DFT results

We ran rev-vdW-DF2//r²SCAN+rVV10 on a neutral N atom on Si's site in Cl-covered Si(110) (1.25 nm² cell) (remark: r2SCAN+rVV10 missed its lab check; includes the strain of a crowded layer) and found that its E_seg, sixth layer → top layer, with the top-site Cl released as ½ Cl2 gas (negative = favourable) is -1.20 eV.